DFT results

HSE06 hybrid DFT run on oxygen vacancy with 2 incorporated hydrogen atoms near the interface of amorphous Al2O3 on amorphous SiO2, 1.7 Å into the amorphous SiO2 from interface 1 (remark: one site in one model; not checked against measurements) finished: H binding energy, positive when bound, referenced to 2 separate H_i 4.3 Å into a-SiO2, EF at mid-gap of a-Al2O3 = 1.49 eV, energy gained by binding 2 separate interstitial H atoms from 4.3 Å into a-SiO2 (positive if bound), EF at the bottom of the a-Al2O3 conduction band = -0.51 eV